Calculated properties

DD-r²SCAN gives Ru_i in monoclinic hafnia (net magnetization 1 μB (q = +1), 0 μB (q = 0)) (remark: such barriers missed their lab check, and real ones can be far lower) a classical barrier for electron capture at charge state +1 (configuration-coordinate diagram) of 0.38 eV and a Marcus barrier height for electron trapping at the defect with charge +1 of 0.35 eV.

HISS gives the B_Si–Zn_Si center in silicon (Si) (net magnetization 0 μB (q = -1), 1 μB (q = -2)) (remark: the pair isn't bound at some charges; such barriers missed their lab check, and real ones can be far lower) a classical barrier for electron capture at charge state -1 (configuration-coordinate diagram) of 0.01 eV and a Marcus barrier height for electron trapping at the defect with charge -1 of 0.00 eV.